Task: estimate the B2GP-PLYP-D3(BJ)//ωB97X-D3(BJ) result for the gas-phase dissociative ionization e⁻ + SiMe2(NMe2)2 → SiMe(NMe2)2⁺ + CH3 + 2 e⁻ (remark: not checked against measurements).
Answer: 0 K thermochemical threshold energy 8.88 eV

Q: What does ωB97M-V//ωB97X-D3(BJ) give for H atom elimination from PH<sub>2</sub>Br upon gas-phase electron capture to leave the PHBr⁻ anion (remark: not checked against measurements)?
A: The 0 K thermochemical threshold energy is 1.69 eV.